First-principles data

## FeB(001) [Cmcm], 8.9 Å slab
PBEsol results
mean distance to the nearest neighbour: 1.935 Å
distance between the film's outermost nuclei: 7.314 Å
shortest distance between two atoms: 1.783 Å

## In2Al3GaN6 [P3m1]
HSE06 results
calculated widest gap near the Fermi level: 1.920 eV
calculated gap between filled and empty levels: 1.920 eV

## Pt2NiCd [C2/m], (010) surface, 6.9 Å film
LDA results
surface energy: 2.07 J/m2

## TiSiO4(001) [P2/c], 6.7 Å slab
PBEsol results
ionization energy: 6.00 eV

## AlGaAs2, (11-20) slab, approximately 8 Å thick, {110} in cubic notation, with phosphorus replacing the outermost arsenic
PBE results
ionization energy: 5.30 eV

## rhombohedral MoS2, two-dimensional crystal, 4 layers thick
PBE+D3(BJ) results
remark: doubtful
electron affinity: 4.45 eV
experiment: MoS2 (P63/mmc): electron affinity = 4 eV

## In3PAs2(010) [Imm2], 12.7 Å slab
LDA results
electron affinity: 4.38 eV

## Cu8Ca3 [Im-3m]
r2SCAN results
lattice constant a: 9.036 Å

## Ta2O5(010) [Cmmm], 13.0 Å slab
r2SCAN results
surface energy: 0.79 J/m2

## Au2La [Imma], neutral hydrogen in an interstitial position, supercell size: 24 atoms, chemical potential limit: La-rich
SCAN results
remark: doubtful: it includes the strain energy of another functional's geometry
defect formation energy: 0.20 eV

## Pd2GeSi [Pmc21], (010) surface, 18.8 Å film
r2SCAN results
work function: 4.32 eV

## SnHf2S6 [C2/m]
SevenNet-0+D3(BJ) (machine-learned potential) results
bulk modulus: 41 GPa

## AlBN2 [P3m1], neutral boron-on-aluminum antisite, calculated in a cell of 36 atoms
mBJ results
calculated widest gap near the Fermi level: 5.642 eV
calculated gap between filled and empty levels: 5.642 eV

## WNbSe4, two-dimensional crystal
PBEsol results
lattice constant a: 3.354 Å
lattice constant b: 5.805 Å
mean distance to the nearest neighbour: 2.538 Å
height between the outermost atoms: 3.407 Å
mean distance from Se to its 3 nearest neighbours: 2.556 Å

## PbGe7 [Pmm2], neutral lithium in an interstitial position, calculated in a cell of 32 atoms
r2SCAN results
density of states within about 0.4 eV of the Fermi level: 0.130 states/eV per atom

## As2S3 [P2_1/c], two-dimensional crystal, 1-layer slab
PBE+D3(BJ) results
mean distance to the nearest neighbour: 2.283 Å
height between the outermost atoms: 2.683 Å
lattice constant a: 4.202 Å
lattice constant b: 11.41 Å

## NiTiGe [Pnma], neutral hydrogen in an interstitial position, 24-atom simulation cell, with respect to the elemental phases
vdW-DF2 results
remark: doubtful: it includes the strain energy of another functional's geometry
defect formation energy: 0.60 eV

## AlAg(11-20) [P-6m2], 4.4 Å slab
PBE results
surface energy: 0.96 J/m2

## Al5Zn2(100) [C2/m], 9.4 Å slab
rSCAN results
remark: doubtful: it includes the strain energy of another functional's geometry
surface energy: 0.87 J/m2

## MnCoNi [P3m1]
PBEsol results
remark: doubtful
net moment: 0.34 μB/atom

## AlIn3As4(010) [Cm], 10.5 Å slab
revTPSS results
electron affinity: 4.21 eV

## MoTe2 [P21/m]
vdW-DF-cx results
density of states within about 0.4 eV of the Fermi level: 0.361 states/eV per atom

## VZr3Hf2N6 [C2], neutral missing zirconium atom (site 1 of 3), 36-atom simulation cell, with respect to the elemental phases
PBEsol results
defect formation energy: 3.12 eV

## Ti2LaKO6 [Amm2], fluorine replacing oxygen (site 3 of 3), substitution level 1/18
PBE results
lattice constant a: 7.941 Å
lattice constant b: 5.572 Å
lattice constant c: 5.575 Å
mean distance from the doped site to its 2 nearest neighbours: 2.083 Å
change in volume per atom: 0.229 %

## WMoTi2S8 [Pm]
rev-vdW-DF2 results
calculated band gap: 0.00 eV

## GeSi2N4 [P21/m], (010) surface, 5.9 Å film
HSE06@PBE results
calculated smallest direct gap: 2.985 eV

## Zn4CdS4Te [Cm], neutral tellurium-on-sulfur antisite (site 4 of 4), calculated in a cell of 30 atoms
PBE0 results
calculated widest gap near the Fermi level: 1.847 eV
calculated gap between filled and empty levels: 1.847 eV

## Mg2BeS2Se [P3m1], neutral selenium-on-sulfur antisite (next to 3 Be and 1 Mg), 24-atom simulation cell, with respect to the elemental phases
MS2 results
remark: doubtful: it includes the strain energy of another functional's geometry
defect formation energy: 0.19 eV

## In2Pt10AsP [Pmmm]
r2SCAN+rVV10 results
density of states within about 0.4 eV of the Fermi level: 0.201 states/eV per atom

## SnO [Pmn2_1]
r2SCAN+rVV10 results
hole mass (harmonic mean over directions): 0.740 m_e

## NiCoSi2(110) [Pmm2], 8.7 Å slab
PBE results
density of states within about 0.2 eV of the Fermi level: 0.584 states/eV per atom
largest spin moment on one atom: 0.000 μB

## Te11Se [P1], neutral Se-on-Te antisite (site 1 of 6), 36-atom cell, Te-rich
PBE+D4 results
remark: doubtful: it includes the strain energy of another functional's geometry
defect formation energy: -0.23 eV